Within PBE, MoW2Si6 (C2/m, no. 12) is found to have a lattice parameter a of 12.05 Å, a b of 4.564 Å, a lattice parameter c of 4.547 Å, a calculated density of 8.545 g/cc, a mean distance to the closest neighbouring atom of 2.607 Å and a β (conventional cell) of 100.7 degrees.